Simulation summary

Q: What does BEEF-vdW, with faces that a learned potential relaxed and DFT didn't give for Gd3O4I (space group I-4m2)?
A: The formation energy of a 5 nm nanoparticle from MLIP-relaxed slabs (no DFT relaxation) is -3.011 eV per atom.

Task: estimate the r2SCAN+rVV10, with faces that a learned potential relaxed and DFT didn't result for LaSbTe (space group I4/mmm) (face: (0 0 1)).
Answer: formation energy of a 5 nm nanoparticle from MLIP-relaxed slabs (no DFT relaxation) -1.307 eV per atom

Q: What does r2SCAN, with faces that a learned potential relaxed and DFT didn't give for LaMnSi (space group P4/nmm)?
A: The formation energy of a 5 nm nanoparticle from MLIP-relaxed slabs (no DFT relaxation) is -0.406 eV per atom.

Q: What does r2SCAN+rVV10, with faces that a learned potential relaxed and DFT didn't give for Y$_2$O$_2$ICl (space group P4mm) (face: (0 0 1))?
A: The formation energy of a 5 nm nanoparticle from MLIP-relaxed slabs (no DFT relaxation) is -3.163 eV per atom.

Q: What does r2SCAN, with faces that a learned potential relaxed and DFT didn't give for δ-Al$_3$Ni$_2$ (face: (0 0 1))?
A: The formation energy of a 5 nm nanoparticle from MLIP-relaxed slabs (no DFT relaxation) is -0.422 eV per atom.

Q: What does r2SCAN, with faces that a learned potential relaxed and DFT didn't give for CuErH (space group R-3m) (face: (0 0 1))?
A: The formation energy of a 5 nm nanoparticle from MLIP-relaxed slabs (no DFT relaxation) is -0.254 eV per atom.

Q: What does r2SCAN+rVV10, with faces that a learned potential relaxed and DFT didn't give for YSbTe (space group I4/mmm) (face: (0 0 1))?
A: The formation energy of a 5 nm nanoparticle from MLIP-relaxed slabs (no DFT relaxation) is -1.129 eV per atom.

Q: What does r2SCAN, with faces that a learned potential relaxed and DFT didn't give for cuprous hexafluoroantimonate (space group R-3)?
A: The formation energy of a 5 nm nanoparticle from MLIP-relaxed slabs (no DFT relaxation) is -2.162 eV per atom.

Task: estimate the r2SCAN, with faces that a learned potential relaxed and DFT didn't result for hexagonal Gd2O2S (space group P-3m1).
Answer: formation energy of a 5 nm nanoparticle from MLIP-relaxed slabs (no DFT relaxation) -3.277 eV per atom

Q: What does r2SCAN+rVV10, with faces that a learned potential relaxed and DFT didn't give for Ruddlesden–Popper PbCs$_2$I$_2$Cl$_2$?
A: The formation energy of a 5 nm nanoparticle from MLIP-relaxed slabs (no DFT relaxation) is -1.624 eV per atom.

Task: estimate the r2SCAN, with faces that a learned potential relaxed and DFT didn't result for Ga$_2$Mo$_2$C (space group P6$_3$/mmc).
Answer: formation energy of a 5 nm nanoparticle from MLIP-relaxed slabs (no DFT relaxation) 0.091 eV per atom

Task: estimate the PBEsol, with faces that a learned potential relaxed and DFT didn't result for Rh$_5$Sc$_2$B$_2$Te (space group P4/mbm).
Answer: formation energy of a 5 nm nanoparticle from MLIP-relaxed slabs (no DFT relaxation) -0.575 eV per atom